First-principles data

1. RuPSe in No. 14: r2SCAN shear modulus 113 GPa, Young's modulus 276 GPa